DFT results

We ran DFT (r2SCAN) on copper incorporated on the aluminum sublattice in cubic ordered AlSb0.125As0.875 (F-43m, no. 216) (ordered alloy, 16e site, first shell of 3 As and 1 Sb atoms, mean neighbour distance 2.49 Å) and found that its Bader charge of the Cu atom (defect charge -2) is 0.16 e. We ran r²SCAN+rVV10 on copper incorporated on the aluminum sublattice in cubic ordered AlSb0.75As0.25 (P-43m, no. 215) (atomically ordered alloy) (remark: this charge state isn't settled) and found that its Bader charge of the Cu atom (defect charge 0) is 0.11 e.